Simulation summary

Ta on Si's site in 4H-SiC (P63mc) (4H polytype, quasi-cubic (k) Si site, charge +1) was studied in DFT (PBEsol) (remark: from a small supercell, whose images affect the defect strongly), where its on-site IFC of Ta (softest axis) equals 28.6 eV/Å², its on-site force constant of Ta along the intermediate principal axis equals 34.2 eV/Å² and its on-site force constant of Ta along the stiffest direction equals 34.2 eV/Å².
The point defect Ta_Si in diamond cubic silicon (No. 227) (relaxed off-site Ta configuration, +1 charge state) was studied in DFT (r2SCAN), where its on-site IFC of Ta (softest axis) equals 6.1 eV/Å², its on-site force constant of Ta along the intermediate principal axis equals 19.6 eV/Å² and its on-site force constant of Ta along the stiffest direction equals 19.6 eV/Å².
Ta on Al's site in zinc-blende AlP (F-43m) (neutral, 2 unpaired electrons) was studied in DFT (r2SCAN), where its on-site IFC of Ta (isotropic) equals 16.3 eV/Å².